{"formula": "Mg2TiSnO6", "sg": "R3", "xc": "rigid-ion Morse (force field)", "B_0 [GPa]": 156}
{"formula": "K2Li4LaAcAs4", "sg": "C2/m", "xc": "hybrid DFT (HSE06)", "calculated bandgap energy [eV]": 1.50}
{"formula": "WAlO4", "sg": "No. 65", "case": "-1% (001) biaxial strain", "xc": "DFT (LDA)", "D(E) averaged from about 0.2 eV below to about 0.2 eV above E_F [states/eV per atom]": 0.219, "E_strained − E_unstrained [meV atom⁻¹]": 3.562, "average of the two in-plane principal stresses (tension taken as positive) [GPa]": -5.537}
{"formula": "In3P2As", "sg": "No. 164", "case": "ε = +1% along [0001], all other strain components zero", "xc": "hybrid DFT (HSE06)", "calculated bandgap energy [eV]": 0.00}
{"formula": "HfVGe", "sg": "No. 129", "xc": "hybrid DFT (HSE06)", "remark": "doubtful: it includes the strain energy of another functional's geometry", "ΔH_f [eV per atom]": -0.75}
{"formula": "TiNbTa4", "sg": "No. 216", "xc": "hybrid DFT (HSE06)", "mean atomic volume [Å³ per atom]": 18.6}
{"formula": "Mg2Ge4Te2SSe3", "sg": "Cm", "xc": "PET-OMAD-S (machine-learned potential)", "mean atomic volume [Å³ per atom]": 22.7}
{"formula": "NiSn2", "sg": "No. 225", "xc": "r2SCAN+rVV10", "remark": "doubtful", "D(E) averaged from about 0.4 eV below to about 0.4 eV above E_F [states/eV per atom]": 0.331}
{"formula": "NaAg4I5", "sg": "I4/mmm", "xc": "r2SCAN+D3(BJ)-ATM", "remark": "doubtful: it includes the strain energy of another functional's geometry", "ΔH_f [eV per atom]": -0.68}
{"formula": "TlInBi2S4", "sg": "No. 166", "case": "(1+1) SL", "xc": "PET-OMat-S (machine-learned potential)", "B_0 [GPa]": 43}
{"formula": "GaAlN2", "sg": "No. 59", "xc": "GW (G0W0 from HSE06)", "calculated direct band gap [eV]": 4.265}
{"formula": "Nb4Se3S", "sg": "No. 187", "case": "external pressure of 5 GPa", "xc": "vdW-DF-cx", "remark": "doubtful: the average over energy may be far from the value at the Fermi level itself, and can even change the other way", "D(E) averaged from about 0.2 eV below to about 0.2 eV above E_F [states/eV per atom]": 0.526}